DFT results

## In segregant at the Ti-terminated Rh(111)/TiN(111) coincidence interface, preferred site, area per solute 1.00 nm², surface cell ratio 16:13, relative rotation 13.9°, residual TiN strain -0.4% / -0.4%
r²SCAN results
remark: an idealized interface, with no sites tried inside the TiN
distance from the In solute to the nearest Rh atom: 2.72 Å
q_Bader of the In solute: 0.76 e
μ_Hirshfeld(In solute): 0.00 μB
volume of the Voronoi polyhedron around the In solute: 15.0 Å3